Simulation summary

compound & symmetry & case & theory & remark & result \\
\hline
orthorhombic Ga2BP3 & Cmc21 & -0.75% uniaxial strain along [010] & MS0 & - & energy relative to the unstrained cell 0.607 meV/atom; uniaxial stress, positive in tension -1.677 GPa \\
spinel Si3N4 & - & +0.8% uniaxial strain along [001] & r²SCAN & - & energy relative to the unstrained cell 0.748 meV/atom; uniaxial stress, positive in tension 3.671 GPa \\
hexagonal BaBr2 & P-62m & -3% uniaxial strain along [1-100] & PET-OMat-S+D3(BJ) (machine-learned potential) & - & energy relative to the unstrained cell 2.974 meV/atom; uniaxial stress, positive in tension -0.933 GPa \\
trigonal SiP & P-3m1 & +1% biaxial strain in the (0001) plane & PET-OMat-S+D3(BJ) (machine-learned potential) & - & energy relative to the unstrained cell 2.192 meV/atom; mean in-plane stress, positive in tension 1.826 GPa \\
chalcopyrite CdGeAs2 & I-42d & +1.2% shear strain between [001] and [110] & PET-OMAD-S (machine-learned potential) & - & energy relative to the unstrained cell 0.395 meV/atom; shear stress 0.413 GPa \\
monoclinic Al3Ga2Sb2As3 & Cm & +0.5% biaxial strain in the (001) plane & r²SCAN & - & energy relative to the unstrained cell 0.489 meV/atom; mean in-plane stress, positive in tension 0.618 GPa \\
tetragonal MgZnO2 & P4/mmm & -1.5% uniaxial strain along [110] & BEEF-vdW & - & energy relative to the unstrained cell 1.279 meV/atom; uniaxial stress, positive in tension -2.620 GPa \\
tetragonal EuAgSeF & P4/nmm & +3% uniaxial strain along [110], other dimensions held & PET-OMat-S (machine-learned potential) & - & energy relative to the unstrained cell 4.871 meV/atom; uniaxial stress, positive in tension 2.428 GPa \\
Ba2In2O5 & Ima2 & +2.4% uniaxial strain along [100] & PET-MAD-S 1.6 (machine-learned potential) & - & energy relative to the unstrained cell 2.712 meV/atom; uniaxial stress, positive in tension 2.109 GPa \\
cubic MnAu2Ga & Fm-3m & +1.2% uniaxial strain along [110] & r²SCAN & doubtful: the k-mesh, or the interpolation on it, may be too coarse & energy relative to the unstrained cell 0.532 meV/atom; uniaxial stress, positive in tension 0.574 GPa \\
wurtzite CdS & P63mc & +1% uniaxial strain along [0001] & Stillinger-Weber (force field) & - & energy relative to the unstrained cell 0.852 meV/atom; uniaxial stress, positive in tension 1.101 GPa \\
tetragonal AgBiF4 & I41/amd & +2.4% biaxial strain in the (001) plane, other dimensions held & PET-MAD-S 1.6 (machine-learned potential) & - & energy relative to the unstrained cell 9.135 meV/atom; mean in-plane stress, positive in tension 3.823 GPa \\
rhombohedral Sn2Si2Ge & R3m & -2.4% uniaxial strain along [0001], other dimensions held & PET-OMat-S (machine-learned potential) & - & energy relative to the unstrained cell 5.557 meV/atom; uniaxial stress, positive in tension -2.782 GPa \\
rhombohedral TeSe2 & R-3m & +1.5% uniaxial strain along [1-100] & rev-vdW-DF2 & - & energy relative to the unstrained cell 1.134 meV/atom; uniaxial stress, positive in tension 0.900 GPa \\
wurtzite ZnSe & P63mc & -4.5% biaxial strain in the (10-10) plane, other dimensions held & WC & - & energy relative to the unstrained cell 47.48 meV/atom; mean in-plane stress, positive in tension -7.994 GPa \\
orthorhombic Cu2CdHfSe2Te2 & Fmm2 & +1% biaxial strain in the (001) plane & GGA-PBEsol & - & energy relative to the unstrained cell 0.878 meV/atom; mean in-plane stress, positive in tension 0.536 GPa \\
triclinic Ba3As2P4N8O6 & P-1 & +1.2% uniaxial strain along [001] & r²SCAN+SOC & - & energy relative to the unstrained cell 0.976 meV/atom; uniaxial stress, positive in tension 1.906 GPa \\
half-Heusler TiIrAs & - & +1% biaxial strain in the (001) plane, other dimensions held & vdW-DF-C09 & - & energy relative to the unstrained cell 4.088 meV/atom; mean in-plane stress, positive in tension 3.743 GPa \\
MgZn2O3 & I4/mmm & -0.8% biaxial strain in the (001) plane & PET-MAD-S 1.6 (machine-learned potential) & - & energy relative to the unstrained cell 1.097 meV/atom; mean in-plane stress, positive in tension -2.340 GPa \\
Mg5ZnO6 & P4/mmm & +3% biaxial strain in the (001) plane & rigid-ion Morse (force field) & - & energy relative to the unstrained cell 15.15 meV/atom; mean in-plane stress, positive in tension 7.906 GPa \\
tetragonal Cs2HfBr5I & I4mm & -1% uniaxial strain along [110] & PET-OMat-S (machine-learned potential) & - & energy relative to the unstrained cell 0.106 meV/atom; uniaxial stress, positive in tension -0.084 GPa \\
cubic Cs2NaAlF6 & - & +2% biaxial strain in the (001) plane & PET-OMat-S (machine-learned potential) & - & energy relative to the unstrained cell 1.256 meV/atom; mean in-plane stress, positive in tension 0.618 GPa \\
rhombohedral CdZnSe2 & R3m & +2% biaxial strain in the (0001) plane, other dimensions held & SevenNet-l3i5 (machine-learned potential) & - & energy relative to the unstrained cell 7.144 meV/atom; mean in-plane stress, positive in tension 2.064 GPa \\
monoclinic Ag10InSn & C2/m & -1.5% biaxial strain in the (001) plane & HSE & doubtful & energy relative to the unstrained cell 0.886 meV/atom \\